According to r2SCAN, BaSnO2 (space group C2/c) has a r2SCAN electronic dielectric constant of 5.16.
According to r2SCAN, Y₂OS₂ (space group P2₁/c) has a r2SCAN electronic dielectric constant of 5.72.
According to r2SCAN, NaCN₂H (space group Pbcm) has a r2SCAN electronic dielectric constant of 2.51.
At the r2SCAN level, wolframite TaInO₄ (space group P2/c) shows a r2SCAN electronic dielectric constant of 4.48.